{"formula": "CaO", "sg": "Pm-3m", "case": "at 6 GPa", "xc": "r²SCAN", "mean electron mass [electron masses]": 0.59, "experimental value": "CaO (phase not stated) at ambient pressure: electron mass = 0.68 m_e (700 to 800 K, polaron, Hall mobility)"}
{"formula": "Mg₃Sn₂S₃Te₂", "sg": "R3m", "xc": "PBEsol", "mean electron mass [electron masses]": 0.27}
{"formula": "ZrSn₂PtS₈", "sg": "P3m1", "case": "+3% uniaxial strain along [1-100], other dimensions held", "xc": "r2SCAN+rVV10", "remark": "doubtful", "mean electron mass [electron masses]": 0.64}
{"formula": "C₁₀H₁₂P₂O₈S₂", "sg": "P-1", "xc": "HSE06+D3(BJ)", "remark": "doubtful", "mean electron mass [electron masses]": 2.62}
{"formula": "MgLi₂GeS₄", "sg": "I-42m", "case": "on the lattice of MgLi2SnS4", "xc": "r2SCAN-L", "remark": "doubtful", "mean electron mass [electron masses]": 0.67}
{"formula": "C₆H₉TlF₃NO", "sg": "P2₁/c", "xc": "r2SCAN+D3(BJ)", "remark": "doubtful", "mean electron mass [electron masses]": 7.81}
{"formula": "CdSn₃O₄", "sg": "P4mm", "case": "on the lattice of MgSn3O4", "xc": "rev-vdW-DF2", "remark": "doubtful: the gap is so narrow that the bands may be inverted", "mean electron mass [electron masses]": 0.85}
{"formula": "Cs2SnClBr5", "sg": "I4mm", "xc": "rev-vdW-DF2", "mean electron mass [electron masses]": 0.34}
{"formula": "CTe2", "sg": "P42/mnm", "xc": "HSE06+D3", "mean electron mass [electron masses]": 0.70}
{"formula": "ScMnF₅", "sg": "C2/c", "xc": "HISS", "mean electron mass [electron masses]": 0.71}
{"formula": "As₂O₃", "sg": "R3m", "xc": "rVV10", "remark": "doubtful: it relaxed to a cell whose proportions differ from the given one's by over 8%", "mean electron mass [electron masses]": 0.44}
{"formula": "Ga₂TeS", "sg": "R3m", "case": "-3% uniaxial strain along [1-100], other dimensions held", "xc": "HSE06+D3", "mean electron mass [electron masses]": 0.20}